Simulation summary

1. CCHCHC(ads) → CHCHC(ads) + C(ads) on Ru(0001): harmonic transition-state theory on rev-vdW-DF2 (remark: this method missed its lab check on barriers) log₁₀ of the forward rate constant k_f (s⁻¹) at 200 °C -0.4, log₁₀ of the forward rate constant k_f (s⁻¹) at 300 °C 1.9, log₁₀ of the forward rate constant k_f (s⁻¹) at 400 °C 3.6, 300 °C reverse rate constant per site at unit coverages, log10(k/s⁻¹) 3.9
2. BHF(a) → BF(a) + H(a) on the Mo(110) facet: harmonic transition-state theory on rev-vdW-DF2 (remark: this method missed its lab check on barriers) log₁₀ of the forward rate constant k_f (s⁻¹) at 200 °C 12.6, log₁₀ of the forward rate constant k_f (s⁻¹) at 300 °C 12.6, log₁₀ of the forward rate constant k_f (s⁻¹) at 400 °C 12.6, 300 °C reverse rate constant per site at unit coverages, log10(k/s⁻¹) 10.2
3. elementary step SiI3* + * → SiI2* + I* on tetragonal WSi2(112) with Si termination: harmonic transition-state theory on RPBE//rev-vdW-DF2 log₁₀ of the forward rate constant k_f (s⁻¹) at 200 °C 8.1, log₁₀ of the forward rate constant k_f (s⁻¹) at 300 °C 9.0, log₁₀ of the forward rate constant k_f (s⁻¹) at 400 °C 9.6
4. SiF3N(CH3)2_ads → SiF2N(CH3)2_ads + F_ads on silicon-terminated TiSi2(111) with the C54 structure: harmonic transition-state theory on r2SCAN+rVV10//rev-vdW-DF2 (remark: the same calculation in rev-vdW-DF2 missed its lab check on barriers; the saddle is mainly another motion than the bond's breaking) log₁₀ of the forward rate constant k_f (s⁻¹) at 200 °C 2.3, log₁₀ of the forward rate constant k_f (s⁻¹) at 300 °C 3.8, log₁₀ of the forward rate constant k_f (s⁻¹) at 400 °C 4.9, 300 °C reverse rate constant per site at unit coverages, log10(k/s⁻¹) 2.4, log10 of the probability of reaction per surface impingement from the gas at 300 °C -8.8
5. reaction Ir(cyclo[CCH2CH2CHCHCH2CH2CH])(Cp)* → Ir(Cp)* + cyclo[CCH2CH2CHCHCH2CH2CH]* on Ir(211): harmonic transition-state theory on RPBE//rev-vdW-DF2 (remark: the barrier may be far too high, as the path may not begin at the reactant's lowest pose) log₁₀ of the forward rate constant k_f (s⁻¹) at 200 °C 5.6, log₁₀ of the forward rate constant k_f (s⁻¹) at 300 °C 7.1, log₁₀ of the forward rate constant k_f (s⁻¹) at 400 °C 8.1, 300 °C reverse rate constant per site at unit coverages, log10(k/s⁻¹) -3.1
6. AlH2F(a) → AlHF(a) + H(a) on the Al-terminated (110) face of Al3Ta: harmonic transition-state theory on rev-vdW-DF2 (remark: this method missed its lab check on barriers) log₁₀ of the forward rate constant k_f (s⁻¹) at 200 °C 6.6, log₁₀ of the forward rate constant k_f (s⁻¹) at 300 °C 7.9, log₁₀ of the forward rate constant k_f (s⁻¹) at 400 °C 8.8, log10 of the probability of reaction per surface impingement from the gas at 300 °C 0.0
7. reaction Al(N(CH3)3)* → Al* + N(CH3)3* on Al/Sc-terminated Al3Sc(111): harmonic transition-state theory on RPBE//rev-vdW-DF2 log₁₀ of the forward rate constant k_f (s⁻¹) at 200 °C 8.5, log₁₀ of the forward rate constant k_f (s⁻¹) at 300 °C 9.4, log₁₀ of the forward rate constant k_f (s⁻¹) at 400 °C 10.0, 300 °C reverse rate constant per site at unit coverages, log10(k/s⁻¹) 11.0
8. the reaction NH3* + O* → NH2* + OH* on Rh(211): harmonic transition-state theory on rev-vdW-DF2 (remark: this method missed its lab check on barriers; a lower minimum lies just before the saddle) base-10 logarithm of the per-site forward rate constant in s⁻¹ at 200 °C and unit coverages 4.7, base-10 logarithm of the per-site forward rate constant in s⁻¹ at 300 °C and unit coverages 6.0, base-10 logarithm of the per-site forward rate constant in s⁻¹ at 400 °C and unit coverages 6.9
9. formation of W(N(CH3)2)* and N(CH3)2* from W(N(CH3)2)2* on the W(110) slab: harmonic transition-state theory on optB88-vdW//rev-vdW-DF2 (remark: the same calculation in rev-vdW-DF2 missed its lab check on barriers) log₁₀ of the forward rate constant k_f (s⁻¹) at 200 °C -0.2, log₁₀ of the forward rate constant k_f (s⁻¹) at 300 °C 2.2, log₁₀ of the forward rate constant k_f (s⁻¹) at 400 °C 3.8, 300 °C reverse rate constant per site at unit coverages, log10(k/s⁻¹) 9.1
10. the reaction CH3CCHC* → CH2CCHC* + H* on Ni/Si-terminated NiSi(010) (axes b < a < c): harmonic transition-state theory on RPBE//rev-vdW-DF2 log₁₀ of the forward rate constant k_f (s⁻¹) at 200 °C 1.7, log₁₀ of the forward rate constant k_f (s⁻¹) at 300 °C 3.6, log₁₀ of the forward rate constant k_f (s⁻¹) at 400 °C 4.9, 300 °C reverse rate constant per site at unit coverages, log10(k/s⁻¹) 6.4
11. SiBrI3(a) → SiBrI2(a) + I(a) on the Si-terminated (10-12) face of NbSi2: harmonic transition-state theory on r2SCAN+rVV10//rev-vdW-DF2 (remark: the same calculation in rev-vdW-DF2 missed its lab check on barriers; it probably has a faster way to split) log₁₀ of the forward rate constant k_f (s⁻¹) at 200 °C 11.9, log₁₀ of the forward rate constant k_f (s⁻¹) at 300 °C 12.0, log₁₀ of the forward rate constant k_f (s⁻¹) at 400 °C 12.0, 300 °C reverse rate constant per site at unit coverages, log10(k/s⁻¹) -3.0, log10 of the probability of reaction per surface impingement from the gas at 300 °C 0.0
12. elementary step SiF4* + * → SiF3* + F* on tetragonal MoSi2(112) with Si termination: harmonic transition-state theory on rev-vdW-DF2 (remark: this method missed its lab check on barriers; DFT didn't follow the whole path) log₁₀ of the forward rate constant k_f (s⁻¹) at 200 °C 3.0, log₁₀ of the forward rate constant k_f (s⁻¹) at 300 °C 4.5, log₁₀ of the forward rate constant k_f (s⁻¹) at 400 °C 5.5, 300 °C reverse rate constant per site at unit coverages, log10(k/s⁻¹) -3.6, log10 of the probability of reaction per surface impingement from the gas at 300 °C -8.7
13. the reaction Si3H8* + F* → SiH3SiH2SiH2* + HF* on Si-terminated Mo3Si(110): harmonic transition-state theory on optB88-vdW//rev-vdW-DF2 (remark: the same calculation in rev-vdW-DF2 missed its lab check on barriers) base-10 logarithm of the per-site forward rate constant in s⁻¹ at 200 °C and unit coverages -3.7, base-10 logarithm of the per-site forward rate constant in s⁻¹ at 300 °C and unit coverages -0.7, base-10 logarithm of the per-site forward rate constant in s⁻¹ at 400 °C and unit coverages 1.4
14. the reaction Al(C2H5)3* → Al(C2H5)2* + C2H5* on Al-terminated θ-CuAl2(001): harmonic transition-state theory on optB88-vdW//rev-vdW-DF2 (remark: the same calculation in rev-vdW-DF2 missed its lab check on barriers; the saddle has no imaginary mode on a rigid slab) log₁₀ of the forward rate constant k_f (s⁻¹) at 200 °C 9.1, log₁₀ of the forward rate constant k_f (s⁻¹) at 300 °C 9.5, log₁₀ of the forward rate constant k_f (s⁻¹) at 400 °C 9.8, 300 °C reverse rate constant per site at unit coverages, log10(k/s⁻¹) 8.5, log10 of the probability of reaction per surface impingement from the gas at 300 °C 0.0
15. the reaction Ta((CH3)3CNH)(NH2)* → Ta((CH3)3CNH)(NH)* + H* on N-terminated ε-TaN(10-11): harmonic transition-state theory on RPBE//rev-vdW-DF2 log₁₀ of the forward rate constant k_f (s⁻¹) at 200 °C 5.6, log₁₀ of the forward rate constant k_f (s⁻¹) at 300 °C 7.1, log₁₀ of the forward rate constant k_f (s⁻¹) at 400 °C 8.1, 300 °C reverse rate constant per site at unit coverages, log10(k/s⁻¹) -2.2
16. the reaction Ir(cyclo[C(CHCH3)CHCHCHCH])* → Ir* + cyclo[C(CHCH3)CHCHCHCH]* on Si-terminated IrSi(011) (axes b < a < c): harmonic transition-state theory on rev-vdW-DF2 (remark: this method missed its lab check on barriers; the saddle is mainly another motion than the bond's breaking) log₁₀ of the forward rate constant k_f (s⁻¹) at 200 °C -5.4, log₁₀ of the forward rate constant k_f (s⁻¹) at 300 °C -2.2, log₁₀ of the forward rate constant k_f (s⁻¹) at 400 °C 0.0, 300 °C reverse rate constant per site at unit coverages, log10(k/s⁻¹) 11.1
17. the reaction CH3OH* → CH3O* + H* on Ru/Si-terminated CsCl-type RuSi(110): harmonic transition-state theory on RPBE//rev-vdW-DF2 log₁₀ of the forward rate constant k_f (s⁻¹) at 200 °C 6.4, log₁₀ of the forward rate constant k_f (s⁻¹) at 300 °C 7.5, log₁₀ of the forward rate constant k_f (s⁻¹) at 400 °C 8.3, 300 °C reverse rate constant per site at unit coverages, log10(k/s⁻¹) 4.5, log10 of the probability of reaction per surface impingement from the gas at 300 °C -8.9
18. the reaction RuCl(CO)* → RuCl* + CO* on Al-terminated RuAl(100) precovered with 5.6 C per nm², 1.07 nm² cell: harmonic transition-state theory on r2SCAN+rVV10//rev-vdW-DF2 (remark: the same calculation in rev-vdW-DF2 missed its lab check on clean surfaces' barriers; the surface itself rearranges; the layer rearranges into a higher form than its reference, and a lower one may exist; the barrier may be too high, as the path starts above the reactants' lowest state; the barrier may be too low, as DFT didn't follow the whole path) log₁₀ of the forward rate constant k_f (s⁻¹) at 200 °C -4.7, log₁₀ of the forward rate constant k_f (s⁻¹) at 300 °C -1.7, log₁₀ of the forward rate constant k_f (s⁻¹) at 400 °C 0.4, 300 °C reverse rate constant per site at unit coverages, log10(k/s⁻¹) -0.6
19. reaction Ni(CH2CHCH)* → Ni* + CH2CHCH* on Ni-terminated δ-Ni2Si(100) (axes b < a < c): harmonic transition-state theory on RPBE//rev-vdW-DF2 (remark: the saddle has no imaginary mode on a rigid slab) log₁₀ of the forward rate constant k_f (s⁻¹) at 200 °C 9.0, log₁₀ of the forward rate constant k_f (s⁻¹) at 300 °C 9.7, log₁₀ of the forward rate constant k_f (s⁻¹) at 400 °C 10.2, 300 °C reverse rate constant per site at unit coverages, log10(k/s⁻¹) 10.5
20. TiCpCl3 dechlorination (TiCpCl3* + AlH2* → TiCpCl2* + AlH2Cl*) on the Al termination of γ-TiAl(110): harmonic transition-state theory on r2SCAN+rVV10//rev-vdW-DF2 (remark: the same calculation in rev-vdW-DF2 missed its lab check on barriers; the energy of spin polarization is rev-vdW-DF2's; the slab's lower magnetic state isn't used) base-10 logarithm of the per-site forward rate constant in s⁻¹ at 200 °C and unit coverages 9.6, base-10 logarithm of the per-site forward rate constant in s⁻¹ at 300 °C and unit coverages 10.1, base-10 logarithm of the per-site forward rate constant in s⁻¹ at 400 °C and unit coverages 10.4
21. Cl loss from SiCl2OC(CH3)(CHC(CH3)(O))* to give SiClOC(CH3)(CHC(CH3)(O))* + Cl* on RhSi(011) (MnP-type, Si-terminated, axis convention b < a < c): harmonic transition-state theory on RPBE//rev-vdW-DF2 log₁₀ of the forward rate constant k_f (s⁻¹) at 200 °C 12.8, log₁₀ of the forward rate constant k_f (s⁻¹) at 300 °C 12.9, log₁₀ of the forward rate constant k_f (s⁻¹) at 400 °C 12.9, 300 °C reverse rate constant per site at unit coverages, log10(k/s⁻¹) 4.9
22. SiCH3(a) → CH3(a) + Si(a) on the Cu(111) facet: harmonic transition-state theory on optB88-vdW//rev-vdW-DF2 (remark: the same calculation in rev-vdW-DF2 missed its lab check on barriers) log₁₀ of the forward rate constant k_f (s⁻¹) at 200 °C -3.0, log₁₀ of the forward rate constant k_f (s⁻¹) at 300 °C -0.2, log₁₀ of the forward rate constant k_f (s⁻¹) at 400 °C 1.7, 300 °C reverse rate constant per site at unit coverages, log10(k/s⁻¹) 10.2
23. Al(N(CH3)2)2(Me-amd)* → Al(N(CH3)2)(Me-amd)* + N(CH3)2* on the Al/Ni-terminated NiAl(110) surface, Me-amd: N,N'-dimethylacetamidinate: harmonic transition-state theory on RPBE//rev-vdW-DF2 log₁₀ of the forward rate constant k_f (s⁻¹) at 200 °C 13.0, log₁₀ of the forward rate constant k_f (s⁻¹) at 300 °C 13.1, log₁₀ of the forward rate constant k_f (s⁻¹) at 400 °C 13.1, 300 °C reverse rate constant per site at unit coverages, log10(k/s⁻¹) 5.4, log10 of the probability of reaction per surface impingement from the gas at 300 °C -11.7
24. surface reaction Al(CH3)2Cl(ads) + RhCl(PF3)2(ads) → Al(CH3)2Cl2(ads) + Rh(PF3)2(ads) on Al/Rh-terminated RhAl(110): harmonic transition-state theory on rev-vdW-DF2 (remark: this method missed its lab check on barriers; only an estimate, as no saddle converged; further bonds break past the saddle) base-10 logarithm of the per-site forward rate constant in s⁻¹ at 200 °C and unit coverages -1.4, base-10 logarithm of the per-site forward rate constant in s⁻¹ at 300 °C and unit coverages 1.2, base-10 logarithm of the per-site forward rate constant in s⁻¹ at 400 °C and unit coverages 2.9, 300 °C reverse rate constant per site at unit coverages, log10(k/s⁻¹) -3.4